Calculated properties

We ran PBEsol on HSE06 geometries on a defect pair of a substitutional tin impurity at the hafnium site and a hydrogen interstitial in baddeleyite-type HfO2 (charge 0, spin 1/2, about C1 symmetry, nucleus: Hf with 7 O at 2.06 to 2.23 Å, 3.95 Å from the atom with the most spin) (remark: this charge is never the stable one; the isotropic part lacks core polarization) and found that its A_iso(¹⁷⁷Hf) is 8.20 MHz and its dipolar ¹⁷⁷Hf hyperfine coupling constant T (A∥ = a_iso + 2T) is 0.83 MHz.